First-principles data

rock-salt GaTe in Fm-3m, +2.25% biaxial strain in the (001) plane, other dimensions held / GGA-PBEsol / DOS within ~0.2 eV of E_F: 0.421 states/eV per atom / Fermi velocity averaged over the Fermi surface: 10.84 10⁵ m/s / ΔE vs. the undeformed cell: 9.104 meV/atom / mean in-plane stress (negative in compression): 2.686 GPa
TaMo in #12 / r²SCAN / electron-phonon resistivity at 300 K: 8.4 μΩ·cm
ordered EuMgSi0.5Ge0.5 in #26 / LDA+U / magnetic moment per atom: 2.34 μ_B/atom
FeCo3Mn4 in #229 / r2SCAN+rVV10 (remark: doubtful) / DOS within ~0.2 eV of E_F: 0.640 states/eV per atom / degree of spin polarisation around E_F: 87.00 % / largest single-site spin moment (m_max): 3.195 μB
CsInBr3 in Imm2 / SG4 / calculated energy gap: 2.67 eV
H2Pb2Se2BrCl in #8 / r2SCAN+rVV10 / average distance from Br to its 3 nearest neighbors: 3.031 Å / average distance from Cl to its 3 nearest neighbors: 2.828 Å
MnGa2Se4 (manganese gallium selenide) in #82, (001) in-plane biaxial strain of -3.6% / GGA-PBEsol / magnetic moment per atom: 0.71 μ_B/atom
Pb3SnSe4 in #166, (0001) in-plane biaxial strain of -1% / HISS / calculated smallest direct gap: 0.509 eV / ΔE vs. the undeformed cell: 1.486 meV/atom / mean in-plane stress (negative in compression): -0.843 GPa
MgCN2 (magnesium cyanamide) in #194, ε = -3.6% along [1-100], all other strain components zero / HSE / calculated smallest direct gap: 5.289 eV / ΔE vs. the undeformed cell: 7.644 meV/atom / uniaxial tensile stress (negative in compression): -6.088 GPa
Mg2Sc2Cu in #139 / SevenNet-0 (machine-learned potential) / C44: 21.17 GPa / Hill-averaged Poisson ratio: 0.386 / v_L (polycrystal): 5.178 km/s / shear sound speed (polycrystalline): 2.231 km/s / θ_D from the mean sound velocity: 271.1 K
CoPt3O6 in #65, P = 8 GPa / HSE (remark: not the ground state) / magnetic moment per atom: 0.30 μ_B/atom
In2Al2P3As in P-4m2, -1.5% uniaxial strain along [110] / HSE (remark: without LO-TO splitting) / top zone-centre optical mode: 429 cm-1
WAu2Ag in P4/mmm / vdW-DF3-opt1 / average volume per atom: 16.6 Å3/atom
ScTi2Fe3 in #123 / r²SCAN / calculated energy gap: 0.00 eV
In6Al2O in #225 / r2SCAN+rVV10 / average volume per atom: 22.2 Å3/atom
Ba2ZnF6 in P-3m1, +1.5% uniaxial strain along [0001] / HISS / calculated smallest direct gap: 9.430 eV
Au2CaSnSe2Te2 in #5 / GGA-PBEsol (remark: doubtful: the cells may differ in a second way, such as a distortion that only some of them made, so their differences needn't come from the stated change) / calculated energy gap: 0.82 eV
CuPt-type In0.5Al0.5P, -3% equibiaxial strain in (0001), other strain components zero / DFT-LDA / calculated energy gap: 0.96 eV [measured: In0.5Al0.5P (alloy, F-43m): smallest direct gap = 2.61 eV (film, 6e+17 carriers per cm³, p-type cladding layer in laser structure, photoreflectance)]
Rb3I2Cl in #63 / GGA-PBEsol / formation enthalpy: -1.72 eV atom⁻¹
Hg3As2I2 in #12, P = 1 GPa / vdW-DF2 / average volume per atom: 35.6 Å3/atom
Rh3Zn2Sb in #164 / DFT-LDA / DOS within ~0.2 eV of E_F: 0.536 states/eV per atom
MgCdZnTe3 in Imm2 / r²SCAN / ε_∞ (isotropic average): 6.630 / direction-averaged n(0): 2.575
TaWV2C4 in #10 / HSE / formation enthalpy: -0.39 eV atom⁻¹
V6WSi in #200 / PET-OMat-S (machine-learned potential) / average volume per atom: 13.7 Å3/atom